DFT results

| Crystal | Case | Method | Hirshfeld spin density on each carbonyl ligand | Hirshfeld spin density on the nitrosyl group |
|---|---|---|---|---|
| gaseous CrCp(CO)2(NO)⁺ | doublet, cation of: dicarbonyl(cyclopentadienyl)(nitrosyl)chromium | ωB97X-D3(BJ) | 0.06 | -0.76 |